Computed values

With evGW0@PBEsol, we obtain for HfBa2GeO6 (P4/mmm, #123) an onset energy of strong light absorption (abs. coeff. 10/μm) of 6.202 eV, a spectral reflectance at 589 nm of 11.15 %, a n at 589 nm of 2.002, an optical extinction coefficient at a wavelength of 589 nm of 0.000, a n at 193 nm of 2.487 and an optical extinction coefficient at a wavelength of 193 nm of 0.221.
Calculations on ordered Hf0.5Zr0.5Mo2O8 (C2, #5) (under biaxial strain of -0.5% in the (001) plane) with GW (G₀W₀@r²SCAN) yield an onset energy of strong light absorption (abs. coeff. 10/μm) of 4.969 eV, a spectral reflectance at 589 nm of 14.25 %, a n at 589 nm of 2.213, an optical extinction coefficient at a wavelength of 589 nm of 0.000, a n at 193 nm of 2.729 and an optical extinction coefficient at a wavelength of 193 nm of 1.429.